Calculated properties

1. orthorhombic Dy2Ru3Ge5 (Ibam, #72): r2SCAN interband ε_2 averaged over 800–2500 nm 25
2. Ca4InGe3 (Pmm2): r2SCAN interband ε_2 averaged over 800–2500 nm 8.5
3. orthorhombic ZrAgZn10 (Pmmm, #47): r2SCAN interband ε_2 averaged over 800–2500 nm 34
4. orthorhombic LaAgSi2 (Cmcm, #63): r2SCAN interband ε_2 averaged over 800–2500 nm 31
5. orthorhombic Y4CSe3 (Cmmm, #65): r2SCAN interband ε_2 averaged over 800–2500 nm 13
6. tetragonal Co2Pt3Cu (P4/mmm, #123): r2SCAN interband ε_2 averaged over 800–2500 nm 43
7. Sc6Sn2Ge (P-62m): r2SCAN interband ε_2 averaged over 800–2500 nm 18
8. orthorhombic HfAu4Ga (Cmmm, #65): r2SCAN interband ε_2 averaged over 800–2500 nm 29
9. tetragonal SrMgPdSi2 (I-4m2, #119): r2SCAN interband ε_2 averaged over 800–2500 nm 19
10. Rh5In3 (Cmmm): r2SCAN interband ε_2 averaged over 800–2500 nm 51
11. orthorhombic Mg3Cu4P4 (Immm, #71): r2SCAN interband ε_2 averaged over 800–2500 nm 7.9
12. Sr2PdBi2 (C2/m): r2SCAN+rVV10 interband ε_2 averaged over 800–2500 nm 16